intermediate in the aqueous oxidation of the Si-H bond of SiH(SiH3)F-H (a cluster model of silicon) by HO2⁻, 3 further explicit waters, etchant at 1 mol/L, multistep oxidation; at this point: adduct by ωB97M-V/SMD//B3LYP-D4 => Si-H Wiberg bond order (bond to the leaving group) 0.89, intrinsic atomic orbital charge on the central Si 0.94 e, intrinsic atomic orbital charge on the leaving H -0.21 e, Si-O Wiberg bond order (new bond) 0.47
the second transition state in the aqueous oxidation of the Si-H bond of Si(SiH3)F2-H (a cluster model of silicon) by H2O2 with NH3, 3 further explicit waters, etchant at 1 mol/L, its parts already together, multistep oxidation; at this point: H-O forms, Si-H breaks, O-O breaks and H transfer by ωB97M-V/SMD//B3LYP-D4 (remark: probably too high, as this functional overestimates saddles with a long O-O bond) => Si-H Wiberg bond order (bond to the leaving group) 0.48, intrinsic atomic orbital charge on the central Si 1.44 e, intrinsic atomic orbital charge on the leaving H -0.14 e
the first intermediate in the aqueous cleavage of the Si-H bond of SiH2(OH)-H by OH⁻, 3 further explicit waters, etchant at 1 mol/L, associative path; at this point: adduct by ωB97M-V/SMD//B3LYP-D4 => Si-H Wiberg bond order (bond to the leaving group) 0.87, intrinsic atomic orbital charge on the central Si 1.02 e, intrinsic atomic orbital charge on the leaving H -0.24 e
intermediate in the aqueous cleavage of the Si-H bond of Si(SiH3)3-H (a cluster model of silicon) by F⁻, 1 further explicit water, etchant at 1 mol/L, associative path; at this point: adduct by ωB97M-V/SMD//B3LYP-D4 => Si-H Wiberg bond order (bond to the leaving group) 0.90, intrinsic atomic orbital charge on the central Si 0.38 e, intrinsic atomic orbital charge on the leaving H -0.15 e, Si-F Wiberg bond order (new bond) 0.28
first transition state in the aqueous oxidation of the Si-H bond of Si(SiH3)2(OH)-H (a cluster model of silicon) by H2O2 with NH3, 3 further explicit waters, etchant at 1 mol/L, its parts already together, multistep oxidation; at this point: Si-O forms and H transfer by ωB97M-V/SMD//B3LYP-D4 => Si-H Wiberg bond order (bond to the leaving group) 0.90, intrinsic atomic orbital charge on the central Si 0.69 e, intrinsic atomic orbital charge on the leaving H -0.17 e, Si-O Wiberg bond order (forming bond) 0.10